When a surface Ga atom (bonded to 3 N, and to Cl of the adsorbate; 0.1 Å below the adsorbate-free surface's top heavy atom; one of 2 alike) beside reacted Si2Cl6 (split into Cl4Si2 (on Ga and N) and 2 × Cl (on Ga)) on clean GaN(10-10) slab (coverage 1.01 per nm²) is calculated with r2SCAN+rVV10 (remark: other products may be lower), the min. Ga-N bond distance is 1.88 Å, the length of the longest gallium–nitrogen bond is 1.99 Å and the Ga(surface)-Cl(adsorbate) bond distance is 2.53 Å.